{"compound": "(010)-oriented 180° domain boundary in polar orthorhombic HfO2, space group Pca2_1", "system": "with the tetragonal pattern reversed and the polar layers in register, which is locally Pbca, at -3% biaxial strain across the polar axis", "method": "r²SCAN+rVV10", "mean bond length of Hf (inside a domain) [Å]": 2.117, "mean bond length of Hf (at the wall) [Å]": 2.116, "mean bond length of Hf (at the moving wall's transition state) [Å]": 2.104}